## aluminum nitride (AlN) in F-43m, cubic, Zn_Al at the (111) intrinsic stacking fault, charge q = -1, vs. the same site in the bulk on the polar fault's lower-energy side
r2SCAN (VASP) results
remark: not checked against measurements; uncertain by about 0.02 eV from the potential step across the fault
E<sub>site</sub> at d = 0.3 Å from the fault center (cation-face side, hexagonal layer): 0.381 eV
relative defect energy ΔE at a hexagonal (h) site 2.2 Å from the fault mid-plane towards the anion-polar face: 0.087 eV
segregation energy in a cubic-stacked layer 2.8 Å from the fault centre towards the cation face: 0.538 eV
E<sub>site</sub> (cubic stacking, 4.7 Å from the fault midplane toward the anion face): -0.014 eV
E<sub>site</sub> (cubic stacking, 12.3 Å from the fault midplane toward the anion face): 0.000 eV